DFT results

Formula	Space group	Method	Remark	Bulk over shear modulus	Longitudinal sound speed [km/s]	Transverse sound speed [km/s]	Mean sound speed [km/s]	Debye temperature [K]	Minimum lattice thermal conductivity [W/(m K)]
Ga5Rh6	Immm	r²SCAN	metallic, and in good metals electrons carry most of the heat	2.21	5.49	2.91	3.26	401	1.1
SrLaNi4Si2	P-6m2	r²SCAN	metallic, and in good metals electrons carry most of the heat	2.39	5.00	2.59	2.90	330	0.83